[r2SCAN] amorphous In-Zn oxide (In:Zn = 1:2), Zn atom (neighbours O at 1.90, 1.97 and 2.02 Å; H at 1.72 Å; nearest metal Zn at 2.75 Å; 1.72 Å from the defect) at an O vacancy holding one H (charge -1; as H on metal; the missing O was bonded to 1 In and 2 Zn; nearest metals Zn at 1.8 Å, Zn at 2.0 Å, In at 2.2 Å, In at 3.2 Å and Zn at 3.3 Å) (remark: such values missed their lab check; a learned potential made the glass; it may ionize in a larger cell; metals trap two of the electrons, and in HSE06 such forms are almost never as stable as charge +1): electric quadrupole interaction constant C_Q(⁶⁷Zn) = 11.1 MHz, asymmetry ηQ of the quadrupole coupling tensor = 0.39
[r2SCAN] polar orthorhombic (Pca21) HfO2 with Y on 6.25% of the cation sites and compensating vacancies on 1.56% of the O sites, (001) film at -2% biaxial strain, one quasi-random Hf30Y2O63 cell, single domain, axis 1 the long one and 3 along the polarization as counted from fluorite (remark: not checked against measurements): elastic stiffness constant C44 = 94 GPa, elastic stiffness constant C55 = 93 GPa, elastic stiffness constant C66 = 138 GPa
[r2SCAN on r2SCAN+rVV10 geometries] p(2×2) asymmetric-dimer reconstruction of clean Si(100), Cl atom (in Cl3Si; bonded to Si; one of 3 alike) of reacted SiCl4 (split into Cl3Si (on Si) and Cl (on Si)), adsorption density 0.85 nm⁻² (remark: other products may be lower): Bader charge on Cl in the ground state = -0.73 e, Bader charge on core-ionised Cl, counting the hole's positive charge = 0.01 e, gain in QTAIM electron population of the adsorbate due to the core hole (exaggerates the charge transfer) = 0.32, CLS_max − CLS_min for Cl 2p3/2 over like atoms (initial state) = 0.09 eV
[HSE06 on r2SCAN+rVV10 geometries] polar Pca2₁ ZrO2 containing Y on 6.25% of cation sites together with compensating O-site vacancies on 1.56% of O sites, lattice-matched to the polar phase's (001) plane under +2% biaxial strain, own minimum-energy orientation, cation disorder from a single Zr30Y2O63 SQS (remark: not checked against measurements): energy of the highest filled state with respect to the polar Pca2_1 film's, with the anions as the alignment reference = -0.02 eV, CBM relative to the polar Pca21 film's CBM, anion-aligned = 0.04 eV
[r2SCAN+rVV10] a-Ta2O5 with an OH site density of 4.7 sites/nm², reaction O-H* + MoO2Cl2 → O-MoO2Cl* + HCl at a full inhibitor layer of trimethoxy(propyl)silane (bound by Si(nPr)(OMe)3 + H* → SiC5H13O2* + CH4O; 1.6 per nm²), less one molecule per cell,, 1.27 nm² supercell (remark: not checked against measurements; one patch of a glass that a learned potential made; the slab has a lower form): overall energy change of reaction from isolated reactants to isolated products = -0.16 eV
[RPBE ΔSCF on r2SCAN+rVV10 geometries] bare Mo(110), surface Mo atom (bonded to 10 Mo, and to Cl of the adsorbate; level with the adsorbate-free surface's top heavy atom; one of 2 alike) beside reacted MoO2Cl2 (split into ClMo (on Mo), 2 × O (on Mo) and Cl (on Mo)), coverage 0.89 per nm² (remark: its lab check passed, but had no case like this; other products may be lower): Mo 3d5/2 core-electron binding energy (CEBE) from EF on a scale anchored to one measured line = 227.64 eV, XPS chemical shift of Mo 3d5/2 from the substrate component = -0.26 eV
[LAK on r2SCAN geometries] a-GaZnO (Ga:Zn = 1:2), Zn atom (bonded to 5 O; 3.62 Å from the defect) at interstitial H (charge -1; as H on metal; nearest metals Zn at 1.7 Å, Zn at 1.7 Å, Zn at 2.8 Å, Ga at 2.8 Å and Zn at 3.1 Å) (remark: such values missed their lab check; a learned potential made the glass; usually not the lowest form at this charge): electric quadrupole interaction constant C_Q(⁶⁷Zn) = -23.3 MHz
[RPBE//r2SCAN+rVV10] otherwise clean Al0.25Ga0.75N(10-10), reaction H* + H* → H2(g) (recombinative desorption) at two bonded surface atoms (Ga-H and N-H), 1.29 nm² cell (remark: r2SCAN+rVV10 missed its lab check on barriers; one random arrangement of the alloy): energy barrier = 2.42 eV, backward barrier from the adsorbed products = 0.77 eV
[r2SCAN+rVV10 on rescaled rev-vdW-DF2 geometries] Sb in place of one Si atom 4.1 Å below the Si-terminated NbSi2(10-12) surface (remark: the same calculation in rev-vdW-DF2 missed its lab check on pure metals): E_form(Sb_Si) with respect to SbH3(g) − 3/2 H2(g) and solid Si = 0.00 eV
[r2SCAN] monoclinic hafnium(IV) oxide, Co_i, lowest-energy structure taken separately for each charge (remark: not checked against measurements): relaxation volume at charge +2, Fermi level at the top of the valence band = 5.4 Å3, Ω_rel for q = +2 with EF at the conduction-band minimum = 7.2 Å3
[DD-r2SCAN] wurtzite gallium mononitride [P6_3mc], Ga_i, μ_tot(q = +3) = 0 μB, μ_tot(q = +2) = 1 μB (remark: such values missed their lab check): relaxation energy in charge state +3, from the equilibrium geometry of charge state +2 = 0.82 eV, Huang–Rhys factor on the q = +3 potential energy surface, starting from the q = +2 structure = 28, effective harmonic phonon energy of the q = +3 potential energy curve in the +3/+2 configuration coordinate diagram = 26 meV, effective harmonic phonon energy of the q = +2 potential energy curve in the +3/+2 configuration coordinate diagram = 29 meV, emission FWHM at 0 K for hole capture in charge state +2 = 0.40 eV
[ωB97M-V//r2SCAN+rVV10 with a CCSD(T) cluster correction] NH2/OH/NH-terminated amorphous Si2N2O (1.7, 3.4 and 3.4 groups/nm², respectively), reaction N-H* + Si2H6 → N-SiH2(SiH3)* + H2, 1.18 nm² supercell (remark: not checked against measurements; its edge-sharing tetrahedra may be unusually reactive; one patch of a glass that a learned potential made; the slab has a lower form): reaction energy before product desorption, relative to the separated reactants = -0.47 eV, overall energy change of reaction from isolated reactants to isolated products = -0.48 eV